Computed values

## FeRuAl4 (Cmmm)
DFT-r2SCAN results
volume per atom: 13.1 Å3/atom